Formula & Space group & Theory & Magnetic moment per atom [Bohr magnetons per atom] \\
\hline
Ti4Fe2As3 & Amm2 & r²SCAN & 0.00 \\
KBiGeTe3 & P3m1 & r²SCAN & 0.00 \\